- ZrAlSe (space group P4/nmm, tetragonal): GGA-PBEsol lowest zone-centre optic mode frequency (negative when imaginary) 95.34 cm-1
- Rb2LiTcO4 (space group I-4, tetragonal): MACE-MPA-0 (machine-learned potential) Voigt–Reuss–Hill shear modulus 16.78 GPa, Young's modulus E in the Hill approximation 43.00 GPa, single-crystal elastic constant C11 71.07 GPa, single-crystal elastic constant C12 19.87 GPa, single-crystal elastic constant C13 23.54 GPa, single-crystal elastic constant C33 34.81 GPa
- RbCsPtF6 (space group P312): HSE06 hybrid DFT average volume per atom 23.2 Å3/atom
- w-BN (space group P63mc), -1.5% uniaxial strain along [11-20]: rSCAN E_strained − E_unstrained 4.254 meV per atom, σ (uniaxial, tension positive) -15.20 GPa
- ZrPd5As (space group P4/mmm): PET-OMat-S (machine-learned potential) Voigt–Reuss–Hill shear modulus 47.35 GPa, Young's modulus E in the Hill approximation 128.1 GPa, single-crystal elastic constant C11 196.2 GPa, single-crystal elastic constant C12 115.9 GPa, single-crystal elastic constant C13 122.5 GPa, single-crystal elastic constant C33 191.0 GPa
- KNa2LaI6 (space group R3, rhombohedral), +1.5% biaxial strain in the (0001) plane: GGA-PBEsol average volume per atom 42.6 Å3/atom
- CrAlS3 (space group Cmc21): DD-r2SCANH maximum site-projected spin moment 2.951 μB
- C40 CrSi2 (space group P6_222, hexagonal), at 15 GPa: evGW@r2SCAN calculated minimum direct band gap 0.933 eV [experiment: CrSi2 (P6222) at ambient pressure: smallest direct gap = 0.67 eV (optical absorption)]
- RbCa2O6At (space group R-3, rhombohedral): GGA-PBEsol electron effective mass 0.70 mₑ
- A15 Mo3Sn (space group Pm-3n, cubic), -0.8% biaxial strain in the (110) plane: r2SCAN meta-GGA D(E) averaged from about 0.2 eV below to about 0.2 eV above EF 0.560 states/eV per atom, E_strained − E_unstrained 2.678 meV per atom, mean in-plane stress (negative in compression) -3.281 GPa
- ordered In0.8Ga0.2P (space group I-4, tetragonal): r2SCAN meta-GGA average volume per atom 24.6 Å3/atom
- MgZr2Al (space group I4/mmm): TM average volume per atom 20.1 Å3/atom
- Co2CuAl (space group I4/mmm, tetragonal): HISS (remark: doubtful: the cell isn't fully relaxed) average volume per atom 12.6 Å3/atom
- YCrF6 (space group R-3): PET-OMat-S (machine-learned potential) average volume per atom 17.5 Å3/atom
- AgHf2Ti (space group P4/mmm): DFT-LDA E_f -0.08 eV/atom
- W2SO5 (space group P4mm, tetragonal), +1.5% biaxial strain in the (110) plane: PBE0 lowest zone-centre optic mode frequency (negative when imaginary) -101.5 cm-1
- KRhF6 (space group R-3, rhombohedral), at 5 GPa: HSE06 hybrid DFT calculated Eg 1.83 eV
- half-Heusler TiIrAs, -0.5% biaxial strain in the (001) plane: r2SCAN meta-GGA crystal density 10.20 g/cm^3, average nearest-neighbour interatomic distance 2.554 Å, minimum first-shell distance around As 2.554 Å, longest As–neighbour distance in the first coordination sphere 2.554 Å, strain along the (001) plane normal 0.598 %
- TaNb3AsBi3 (space group Pmm2, orthorhombic), +2.4% uniaxial strain along [010]: HSE06 hybrid DFT calculated Eg 0.00 eV
- BaSrTa4O12 (space group P2/m, monoclinic): SOGGA bulk modulus 131 GPa
- ZnIr2Ga (space group Fm-3m), on the lattice of ZnCo2Ga: r2SCAN meta-GGA D(E) averaged from about 0.2 eV below to about 0.2 eV above EF 0.174 states/eV per atom, average Fermi velocity 12.50 10⁵ m/s
- KCdPO4 (space group I-4, tetragonal): GGA-PBEsol average volume per atom 17.8 Å3/atom
- ZrNbGe2Sb2 (space group P4mm, tetragonal), -3% biaxial strain in the (001) plane: r2SCAN meta-GGA D(E) averaged from about 0.2 eV below to about 0.2 eV above EF 0.255 states/eV per atom, E_strained − E_unstrained 28.92 meV per atom, mean in-plane stress (negative in compression) -7.918 GPa
- stannite-type Cu2ZnSiTe4, at 1.5 GPa: PET-OMat-S (machine-learned potential) lowest zone-centre optic mode frequency (negative when imaginary) 49.77 cm-1